DFT results

Formula  Case  Method  Remark  Lower bound on the uptake rate on Ru(0001) relative to that on SiOCH at 250 °C, as log10  Lower bound on the uptake rate on Ru(0001) relative to that on SiOCH at 350 °C, as log10  Upper bound for the uptake rate on Ru(0001) relative to that on SiOCH, as log10, at 250 °C  Upper bound for the uptake rate on Ru(0001) relative to that on SiOCH, as log10, at 350 °C
bare Ru(0001) versus methylated amorphous SiO2 (a model of SiOCH), with 2.8 Si-CH3 and 1.4 OH per nm²  initial uptake of (1,3-cyclohexadiene)(p-cymene)ruthenium after the inhibitor (dimethylamino)trimethylsilane (100 Pa; a full layer wherever it stays), precursor at 10 Pa  transition-state theory on optB88-vdW//r2SCAN+rVV10 (no better than guessing on published processes)  r2SCAN+rVV10 missed its lab check on sticking probabilities; first steps on ideal surfaces, not a film's selectivity; one patch of a glass that a learned potential made; the limits are for a further step that takes 1 s or no time; the slab may have a lower form; this approach missed its lab check on selectivity; uptake on Ru(0001) is rough; uptake on SiOCH is rough  -2.5  -2.1  -1.5  0.9